compound	case	method	remark	O K-edge absorption onset at a cross section of 0.25 Mb [eV]	center of gravity of the O K-edge absorption from 528 to 548 eV [eV]	energy of the 1st of 4 peaks in the oxygen K-edge X-ray absorption spectrum [eV]	O K-edge absorption peak energy (2nd of 4 peaks) [eV]	hν at O K-edge XAS peak 3 of 4 [eV]	O K-edge XANES peak energy (peak 4 of 4) [eV]
low-density amorphous InGaZnO4 (4.75 g/cm³)	O atom (neighbours Zn at 2.03 Å (which has 5 O), In at 2.04 Å (4 O), In at 2.13 Å (5 O); 2.52 Å from the defect) at an O vacancy (charge +2; the missing O was bonded to 3 In; nearest metals In at 2.2 Å, In at 2.3 Å, In at 2.6 Å, Ga at 3.3 Å and Zn at 3.7 Å), 1 eV broadening, energy scale calibrated to ZnO's measured peak	r2SCAN with half a core hole	such values missed their lab check; a learned potential made the glass; includes a lasting rearrangement of the glass	530.05	538.19	532.1	533.8	536.0	542.8